Computed values

crystal  space group  theory  remark  result
hexagonal GaI₃O₉  P6₃  GGA-PBE  doubtful  hole mass (harmonic mean over directions) 6.748 m_e
rhombohedral B₆Sb  R3̄m  GGA-PBE  -  hole mass (harmonic mean over directions) 0.527 m_e; shear modulus (Hill average) 136.0 GPa; Young's modulus (Hill average) 317.8 GPa; elastic constant C11 375.7 GPa; elastic constant C12 104.8 GPa